Computed values

Q: What does harmonic transition-state theory on r²SCAN+rVV10//rev-vdW-DF2 give for the reaction Hdmpd* → dmpd* + H* on Ru(10-11) (Hdmpd: 2,4-dimethyl-1,3-pentadiene, dmpd: 2,4-dimethylpentadienyl) (remark: the same calculation in rev-vdW-DF2 missed its lab check on barriers)?
A: The log10 of the forward rate constant in s⁻¹ (200 °C) is 10.0, the log10 of the forward rate constant in s⁻¹ (300 °C) is 10.5, the log10 of the forward rate constant in s⁻¹ (400 °C) is 10.9, the log10 of the backward rate constant in s⁻¹ (300 °C, per site at unit coverages) is 3.0 and the log10 of the reaction probability per collision from the gas (300 °C) is 0.0.